Simulation summary

Formula  Theory  Remark  Reaction energy at infinite separation of the adsorbed species [eV]
the reaction WO2(C2H5)Cl* → WO2(C2H4)Cl* + H* on W(110)  optB88-vdW//rev-vdW-DF2  this method puts whole depositions too far uphill  -0.57